Computed values

Crystal; Case; Theory; Remark; Result
reaction Rh(acac)(cod)* → Rh(acac)* + cod* on Rh(211) precovered with 7.9 NH per nm²; 1.78 nm² cell, acac: acetylacetonate, cod: 1,5-cyclooctadiene; harmonic transition-state theory on RPBE//rev-vdW-DF2; "the surface itself rearranges; the path may rise further; only an estimate, as no saddle converged; may be too fast, as any rise to the separated fragments isn't counted; the reactant is unbound in this method, so this means little"; "log10 of the forward rate constant in s⁻¹ (200 °C) -9.5; log10 of the forward rate constant in s⁻¹ (300 °C) -5.7; log10 of the forward rate constant in s⁻¹ (400 °C) -3.0"
baddeleyite-type hafnia; (S_O–Ti_Hf) defect complex, charge 0, on the O site with 4 Hf at 2.14 to 2.25 Å, atom: S with 1 Ti at 2.29 Å, 3 Hf at 2.48 to 2.49 Å and 6 O at 2.72 to 2.93 Å, part of the defect; PBEsol ΔSCF on r²SCAN geometries; such values missed their lab check, which had only other elements; core-level S 2p binding-energy shift (relative to S on O's site at charge 0) 0.31 eV